Simulation summary

[GGA-PBEsol] D019 Fe3Ga, (10-10) slab, 13.2 Å thick: density of electronic states g(E) within roughly 0.2 eV on either side of the Fermi level = 0.950 states/eV per atom, electron spin polarization in an energy window around EF = -5.49 %, highest spin moment of any atom = 2.375 μB
[r²SCAN] Mg1 Pd1 Zn1 Zr1 in No. 216, (110) slab, 18.3 Å thick: density of electronic states g(E) within roughly 0.2 eV on either side of the Fermi level = 0.504 states/eV per atom